First-principles data

Compound, Space group, Case, experiment, Functional, Result
monoclinic indium sesquioxide (100), C2/m, film thickness 17.4 Å, In2O3 (Ia-3): electron affinity 4.5 eV, PW91, electron affinity (EA) 5.6 eV
CsRbAg4I6, Amm2, -, -, DFT (PBEsol), "longitudinal wave speed cL in a polycrystal 1.957 km s⁻¹; speed of sound (shear waves, polycrystal) 1.053 km s⁻¹; Debye temperature (elastic) 104.2 K"
monoclinic ordered BiSbSe₁.₅S₀.₅Te, Pm, -, -, PBE+D4, theoretical energy gap 0.5 eV
HfTiVN3, P3m1, "neutral Ti-on-Hf antisite, 24-atom cell", -, WC, DOS near EF (about ±0.4 eV) 0.469 states/eV per atom
Pt, -, "(111) film, about 12 Å thick, with Al for the outermost Pt", -, DFT (PBE), average nearest-neighbor distance 2.650 angstrom; distance between the outermost atomic planes 8.916 angstrom; nearest-neighbour separation between a substitutional atom and the host film 2.611 angstrom
orthorhombic carbon, Fmmm, "2D sheet, number of layers: 4", -, optB88-vdW, cleaving energy 0.5 J m⁻²
Co2NiSi6, Immm, "(001) surface, 22.5 Å film", -, MACE-MPA-0 (machine-learned potential), surface energy 1.5 J m⁻²
2H-indium monoarsenide (112̄0), -, film thickness 6.5 Å, "InAs (F-43m): surface energy 0.43 J/m² (single crystal, (110) face, indentation)", DFT (PBE), surface energy 0.4 J m⁻²